First-principles data

Compound, Symmetry, System, Method, Remark, Result
monoclinic hafnium dioxide, -, "Fᵢ, net spin 1 μB at charge 0 and 0 μB at charge -1, in a metastable form at charge 0", HSE06 + one-dimensional multiphonon theory, "the host also self-traps holes; from an extrapolated curve; near or past the s-wave limit, so it only shows fast capture; such values missed their lab check badly, and real capture can be far faster", "direct multiphonon-emission cross section for valence-band hole capture at room temperature, q = -1 1.7e-13 cm²; direct multiphonon-emission cross section for valence-band hole capture at 150 K, q = -1 3.8e-13 cm²; direct multiphonon-emission cross section for valence-band hole capture at 450 K, q = -1 9.9e-14 cm²; hole capture coefficient C_p at room temperature by direct multiphonon capture, initial charge state -1 1.1e-06 cm³/s; thermal activation energy of σ_p near 300 K, hole capture by the defect in charge state -1 -0.03 eV"
4H-silicon carbide, -, "(V_C–As_Si) defect complex, on the hexagonal site of Si and the quasi-cubic site of C, net spin 1 μB at charge 0 and 0 μB at charge -1", HSE06 + one-dimensional multiphonon theory, "depends on where the coupling is taken; such values missed their lab check badly, and real capture can be far faster", "direct nonradiative multiphonon electron capture cross section at room temperature, initial charge state 0 1.3e-15 cm²; direct nonradiative multiphonon electron capture cross section at T = 150 K, initial charge state 0 1.6e-15 cm²; direct nonradiative multiphonon electron capture cross section at T = 450 K, initial charge state 0 1.1e-15 cm²; electron capture coefficient C_n at room temperature by direct multiphonon capture, initial charge state 0 2.5e-08 cm³/s; thermal activation energy of σ_n near 300 K, electron capture at q = 0 -0.01 eV"
gallium(III) nitride, -, "Sb_N, net spin 2 μB at charge +2 and 1 μB at charge +1", DD-r²SCAN + one-dimensional multiphonon theory with HSE06 coupling, "the spin is unsure; from an extrapolated curve; such values missed their lab check badly, and real capture can be far faster", "direct multiphonon-emission cross section for valence-band hole capture at room temperature, q = +1 4.3e-17 cm²"
diamond cubic Si, Fd-3m, "Ge on Si's site next to a vacancy of Si, net spin 1 μB at charge -1 and 0 μB at charge -2, in a metastable form at charge -1", HSE06 + one-dimensional multiphonon theory, "one vibration describes it poorly; such values missed their lab check badly, and real capture can be far faster", "direct nonradiative multiphonon electron capture cross section at room temperature, initial charge state -1 1.6e-17 cm²; direct nonradiative multiphonon electron capture cross section at T = 150 K, initial charge state -1 7.8e-19 cm²; direct nonradiative multiphonon electron capture cross section at T = 450 K, initial charge state -1 4.2e-17 cm²; electron capture coefficient C_n at room temperature by direct multiphonon capture, initial charge state -1 3.3e-10 cm³/s; thermal activation energy of σ_n near 300 K, electron capture at q = -1 0.08 eV"